DFT results

HSE06 hybrid DFT predicts that PtNiGeSi (No. 25) (at a pressure of 7.5 GPa) has a lowest optical phonon at the zone centre (negative if imaginary) of 139.7 cm⁻¹. r2SCAN meta-GGA gives the cadmium indium lead oxide CdIn2PbO6 (No. 148) a volume of 14 Å³/atom. vdW-DF-cx predicts that the Sc-Y compound Sc2Y (No. 191) has a density of states within about 0.2 eV of the Fermi level of 2.017 states/eV per atom, a mean Fermi velocity of 2.130 10⁵ m/s, a Drude plasma energy (mean over directions) of 3.491 eV, a Drude plasma energy (in the basal plane) of 3.307 eV, a Drude plasma energy (along c) of 3.833 eV and a resistivity times mean free path, ρλ (mean over directions) of 10.44 10⁻¹⁶ Ω m². HISS predicts that the Sr-Ca-Zn-Ga compound SrCaZnGa (No. 38) has a density of states within about 0.2 eV of the Fermi level of 0.559 states/eV per atom and a mean Fermi velocity of 4.901 10⁵ m/s. DFT (PBEsol) predicts that ordered Mg0.5Cd0.5S0.5Se0.5 (No. 156) (at a pressure of 6 GPa) has a volume of 23 Å³/atom. HSE06 hybrid DFT predicts that ordered BaSe0.8Te0.2 (No. 71) has a theoretical band gap of 2.6 eV. SevenNet-l3i5 (machine-learned potential) gives VTiCN (No. 109) an elastic constant C44 of 90.93 GPa, a Poisson's ratio (Hill average) of 0.295, a longitudinal speed of sound in a polycrystal of 8.780 km/s, a transverse speed of sound in a polycrystal of 4.733 km/s and an elastic Debye temperature of 744.7 K. DFT (PBEsol) predicts that the Pt-Rh-Cu-Al compound Pt3RhCu2Al6 (No. 107) (ε_biax = -2% in the (001) plane) has a density of states within about 0.4 eV of the Fermi level of 0.357 states/eV per atom, an energy relative to the unstrained cell of 5.278 meV/atom and a mean in-plane stress, positive in tension of -2.395 GPa. PET-OMat-S (machine-learned potential) predicts that the Rh-Pd-Zn-Ga compound RhPdZnGa (No. 99) has an energy of formation of -0.6 eV/atom. r2SCAN meta-GGA gives ordered Nb2In0.5Al0.5C (No. 187) a density of 7.351 g/cm³, a mean distance to the nearest neighbour of 2.378 Å, a lattice constant a of 3.140 Å, a lattice constant c of 14.22 Å and a mean distance from the Al site to its 12 nearest neighbours of 3.005 Å. r2SCAN meta-GGA predicts that AuSnAs (P3m1) has a density of 9.936 g/cm³, a mean distance to the nearest neighbour of 2.724 Å, a lattice constant a of 3.924 Å, a lattice constant c of 4.897 Å and a mean distance from the Sn site to its 6 nearest neighbours of 2.852 Å. r2SCAN meta-GGA predicts that CaGeO3 perovskite (No. 62) (ε_biax = -2.25% in the (100) plane) has an energy relative to the unstrained cell of 13.78 meV/atom and a mean in-plane stress, positive in tension of -9.769 GPa. DD-r²SCANH gives wolframite InTaO4 (P2/c) (+4.5% shear strain between [100] and [010]) a theoretical smallest direct gap of 6.360 eV. r2SCAN meta-GGA gives the La-Ir-Zn compound LaIrZn (No. 187) (remark: doubtful) a mean Fermi velocity of 3.779 10⁵ m/s. HSE06 hybrid DFT predicts that the tin lead silicide Sn2PbSi (No. 156) (at a pressure of 4.5 GPa) has a density of states within about 0.2 eV of the Fermi level of 0.108 states/eV per atom. DFT (PBEsol) gives Na3Ba2CaP2Sb (No. 38) an energy of formation of -0.8 eV/atom.